[r²SCAN + harmonic transition-state theory] O vacancy in the vicinity of the a-SiO2/a-Hf0.5Zr0.5O2 interface, 0.3 Å into the amorphous Hf0.5Zr0.5O2 from interface 1, total charge +2, reaction: H in the O vacancy + H on a nearby anion → the vacancy + H2 (remark: one path at one site in one model; may include a change elsewhere in the stack; more than one step, with one saddle converged; only H's modes are counted; no tunnelling; not checked against measurements): ratio of forward rate constants for H and D, kf(H)/kf(D), at 125 °C = 2.6, ratio of forward rate constants for H and D, kf(H)/kf(D), at 400 °C = 1.9, deuterium kinetic isotope effect (kH/kD) for the backward reaction at 125 °C = 1.4, deuterium kinetic isotope effect (kH/kD) for the backward reaction at 400 °C = 1.6
[r²SCAN] Ir (fcc) sigma-9 (221)[1-10] symmetric tilt boundary containing W, substituting for Ir 0.6 Å from the boundary plane, one solute atom per 0.89 nm² (remark: this method missed its lab check): dopant or impurity segregation energy, bulk Ir substitutional site as zero (negative if trapped) = 0.37 eV
[r²SCAN on HSE06 geometries] α-alumina (space group No. 167), C_Al-Cl_O associate, charge +1, spin 1/2, about C1 symmetry, nucleus: O with 1 C at 1.35 Å and 2 Al at 1.87 to 2.17 Å, 1.35 Å from the atom with the most spin: oxygen-17 quadrupole coupling constant (QCC) = -8.81 MHz, site spin magnetisation (Voronoi-cell integration) = 0.050 electrons
[RPBE//rev-vdW-DF2] reaction SiCH3* → CH3* + Si* on Si-terminated IrSi(011) (axes b < a < c) precovered with 12.7 Si per nm², 1.57 nm² cell (remark: not checked against measurements; the surface itself rearranges): energy of reaction with all species adsorbed separately = -0.34 eV